First-principles data

Formula, System, Functional, Remark, Result
a-SiO₂ with a surface OH coverage of 4.1 per nm², "reaction Ru(tmm)(CO)3 → Ru(tmm)(CO)2* + CO (Ru(tmm)(CO)3 = tricarbonyl(trimethylenemethane)ruthenium) at a full inhibitor layer of (dimethylamino)dimethyl(octyl)silane (bound by SiMe2(nOct)(NMe2) + H* → SiC10H23* + C2H7N; 2.8 per nm²), less one molecule per cell,, surface cell area 1.45 nm², p = 10 Pa", transition-state theory on r2SCAN+rVV10, not checked against measurements; an unconfirmed saddle; one patch of a glass that a learned potential made; the reference layer relaxed to a lower form; the slab has a lower form; with estimated vibrations, "activation energy of the reaction from the adsorbed state, from the local Arrhenius slope at 250 °C 1.87 eV; log10 of the frequency factor for reaction of the adsorbed molecule in s⁻¹ at 250 °C 11.9; common logarithm of the forward reaction rate coefficient (per second, from the adsorbed state) at 250 °C -6.1; log10 of the rate constant of the reverse reaction in s⁻¹ at 250 °C 9.5; log10 of the reaction probability at 250 °C -17.9"
bare Cu(111), "reaction Hf(MeCp)2Me2 → C14H19Hf* + H* (by C-H scission; Hf(MeCp)2Me2 = dimethylbis(methylcyclopentadienyl)hafnium), 1.48 nm² cell, gas at 10 Pa", transition-state theory on rev-vdW-DF2//r2SCAN+rVV10, this method missed its lab check on sticking probabilities, "activation energy of the reaction from the adsorbed state, from the local Arrhenius slope at 250 °C 1.24 eV; common logarithm of the forward reaction rate coefficient (per second, from the adsorbed state) at 250 °C 0.8; log10 of the rate constant of the reverse reaction in s⁻¹ at 250 °C 6.2; log10 of the reaction probability at 250 °C -8.7"
bare TiN(100), "reaction Mo(cht)(CO)3 → Mo(cht)(CO)2* + CO* (Mo(cht)(CO)3 = tricarbonyl(cycloheptatriene)molybdenum) at a full inhibitor layer of acetylacetone (enol) (bound by Hacac → C5H7O2* + ½ H2; 3.4 per nm²), 1.78 nm² cell, gas at 10 Pa", transition-state theory on rev-vdW-DF2//r2SCAN+rVV10, "not checked against measurements; from a constrained structure, not a true saddle; its electronic state is in doubt; with estimated vibrations", "activation energy of the reaction from the adsorbed state, from the local Arrhenius slope at 250 °C 4.50 eV; common logarithm of the forward reaction rate coefficient (per second, from the adsorbed state) at 250 °C -32.6"
clean Ru(0001) surface, "reaction Ru(acac)2(CO)2 → Ru(acac)2(CO)* + CO* (Ru(acac)2(CO)2 = bis(acetylacetonato)dicarbonylruthenium) at a full inhibitor layer of butanethiol (bound by BuSH → C4H9S* + ½ H2; 5.7 per nm²), less one molecule per cell,, surface cell area 1.57 nm², p = 10 Pa", transition-state theory on optB88-vdW//r2SCAN+rVV10, "not checked against measurements; a higher saddle may lie on the way; from a constrained structure, not a true saddle; the inhibitors move aside, over an unknown barrier; with estimated vibrations", "activation energy of the reaction from the adsorbed state, from the local Arrhenius slope at 250 °C 2.82 eV; common logarithm of the forward reaction rate coefficient (per second, from the adsorbed state) at 250 °C -15.8; log10 of the forward turnover frequency in s⁻¹ at 250 °C, neglecting the reverse reaction -21.2"